| compound | case | theory | result |
|---|---|---|---|
| reaction AlH3(N(CH3)3)* → AlH2(N(CH3)3)* + H* on Al/Ir-terminated IrAl(110) precovered with 15.6 Ir per nm² | in-plane cell area 1.02 nm² | rev-vdW-DF2 | aluminum-hydrogen distance in the activated complex (bond being broken) 2.50 Å; TS imaginary mode frequency with a frozen slab (absolute value) 224 cm^-1; net charge on the adsorbate at the saddle point (Bader partitioning) 1.41 e; zero-point vibrational energy correction to the forward reaction barrier -0.04 eV |
| surface reaction AlH(CH3)* → Al(CH3)* + H* over θ-CuAl2(101) (Al/Cu termination) | - | rev-vdW-DF2 | aluminum-hydrogen distance in the activated complex (bond being broken) 2.24 Å; TS imaginary mode frequency with a frozen slab (absolute value) 556 cm^-1; net charge on the adsorbate at the saddle point (Bader partitioning) -0.14 e; zero-point vibrational energy correction to the forward reaction barrier -0.06 eV |
| bond-breaking step that turns adsorbed AlHF into adsorbed AlF plus hydrogen adatom on Al/Ru-terminated RuAl(110) | - | rev-vdW-DF2 | aluminum-hydrogen distance in the activated complex (bond being broken) 2.45 Å; TS imaginary mode frequency with a frozen slab (absolute value) 361 cm^-1; net charge on the adsorbate at the saddle point (Bader partitioning) 0.76 e; zero-point vibrational energy correction to the forward reaction barrier -0.04 eV |
| reaction AlH(N(CH3)2)* → Al(N(CH3)2)* + H* on Al-terminated D023-ZrAl3(110) | - | rev-vdW-DF2 | aluminum-hydrogen distance in the activated complex (bond being broken) 3.27 Å; TS imaginary mode frequency with a frozen slab (absolute value) 311 cm^-1; net charge on the adsorbate at the saddle point (Bader partitioning) -1.17 e; zero-point vibrational energy correction to the forward reaction barrier -0.05 eV |
| adsorbed AlH(CH3)Cl → adsorbed Al(CH3)Cl + adsorbed H on η2-CuAl(001) with Al/Cu termination, lattice axes labelled so that b < c < a | - | rev-vdW-DF2 | aluminum-hydrogen distance in the activated complex (bond being broken) 2.15 Å; TS imaginary mode frequency with a frozen slab (absolute value) 313 cm^-1; zero-point vibrational energy correction to the forward reaction barrier -0.07 eV |
| the reaction Ni(tmeda)Cl* + AlH3Cl* → NiH(tmeda)Cl* + AlH2Cl* on Al-terminated NiAl(100) | tmeda: tetramethylethylenediamine | rev-vdW-DF2 | aluminum-hydrogen distance in the activated complex (bond being broken) 2.24 Å; transition-state Ni–H distance for the bond being formed 2.09 Å; TS imaginary mode frequency with a frozen slab (absolute value) 415 cm^-1; zero-point vibrational energy correction to the forward reaction barrier -0.05 eV |